Computed values

With r2SCAN+rVV10, we obtain for rhombohedral K3C4S (space group R-3m) a width of the transparency window above the lowest plasmon of 1.45 eV, a width of the hyperbolic energy window of 0.88 eV, a CIELAB chroma C*ab of 19, a lightness index L* of 28, a redness (a*) of 10 and a colour coordinate b* of -15.